L10 VIr, tungsten on the vanadium site, 1 in 16
functional: WC
density of states within about 0.4 eV of the Fermi level: 1.041 states/eV per atom

tetragonal La₂AuCu₂ (space group P4/mbm), neutral vacancy on the copper sublattice, 30-atom cell
functional: r2SCAN meta-GGA
density of states within about 0.4 eV of the Fermi level: 0.767 states/eV per atom

CaMg8Cu4 (space group C2/m), neutral Mg vacancy (12-fold site), 26-atom cell
functional: DFT (PBEsol)
density of states within about 0.4 eV of the Fermi level: 0.430 states/eV per atom

cubic Cr₂₃C₆ (space group Fm3̄m), rhenium on the chromium site (12-fold site), 1 in 23
functional: r²SCAN+rVV10
density of states within about 0.4 eV of the Fermi level: 0.775 states/eV per atom

monoclinic Mo₄As₃P (space group Pm), silicon on the arsenic site (site 1 of 3), 1 in 12
functional: r2SCAN meta-GGA
density of states within about 0.4 eV of the Fermi level: 0.564 states/eV per atom

TaNbWMo (space group Cmm2), neutral Ta-on-W antisite, 36-atom cell
functional: HSE06 hybrid DFT
remark: doubtful
density of states within about 0.4 eV of the Fermi level: 0.606 states/eV per atom

La3GaO (space group R-3m), S substituting for O, 1 in 7
functional: r2SCAN meta-GGA
density of states within about 0.4 eV of the Fermi level: 0.671 states/eV per atom

C15 TiCo₂ (space group Fd3̄m), rhenium on the titanium site, 12.5% Re
functional: SCAN+rVV10
density of states within about 0.4 eV of the Fermi level: 1.045 states/eV per atom
spin polarisation near the Fermi level: -33.05 %
net spin moment of the cell: 17.9 μB
largest spin moment on one atom: 1.404 μB

tetragonal Ca₂CuN₂ (space group I4/mmm), neutral calcium self-interstitial, 25-atom cell
functional: HISS
remark: doubtful: the average over energy may be far from the value at the Fermi level itself, and can even change the other way
density of states within about 0.4 eV of the Fermi level: 0.349 states/eV per atom

rhombohedral Ba₂Pt₆GaGe (space group R3̄m), rubidium on the barium site, 1 in 6
functional: DFT (PBEsol)
density of states within about 0.4 eV of the Fermi level: 0.361 states/eV per atom

hexagonal Pt₂Si₃ (space group P6₃/mmc), rhodium on the platinum site, 6.25% Rh
functional: LDA+SOC
density of states within about 0.4 eV of the Fermi level: 0.290 states/eV per atom

orthorhombic BaCu₃O₄ (space group Cmmm), yttrium on the barium site, 1 in 4
functional: DFT (PBEsol)
remark: doubtful: the moment doesn't fit the electron count, so bands are partly filled on this k-mesh
density of states within about 0.4 eV of the Fermi level: 0.337 states/eV per atom
spin polarisation near the Fermi level: 0.65 %
net spin moment of the cell: 1.772 μB
largest spin moment on one atom: 0.227 μB

NbNi2Al5 (space group C2/m)
functional: r2SCAN meta-GGA
density of states within about 0.4 eV of the Fermi level: 0.298 states/eV per atom

hexagonal HfPdGa (space group P6̄2c)
functional: r²SCAN+rVV10
density of states within about 0.4 eV of the Fermi level: 0.366 states/eV per atom

monoclinic Zr₅N₅O₂ (space group C2/m), neutral vacancy on the oxygen sublattice, 36-atom cell
functional: MGGAC
density of states within about 0.4 eV of the Fermi level: 0.147 states/eV per atom

cubic Pd₇Sn (space group Fm3̄m), aluminum on the tin site, 1 in 4
functional: OFR2
density of states within about 0.4 eV of the Fermi level: 1.113 states/eV per atom